DFT-HSE06 run on substitutional defect Pd_W in an unsupported 2H-WS₂ sheet one monolayer thick (remark: such sites, shapes and spins missed their lab check) finished: nearest-neighbor Pd–S distance in charge state -1 = 2.31 Å, q_Bader(Pd), charge state -1 = 0.33 e, total spin moment, charge state -2 = 0.0 μB, nearest-neighbor Pd–S distance in charge state -2 = 2.31 Å, q_Bader(Pd), charge state -2 = 0.35 e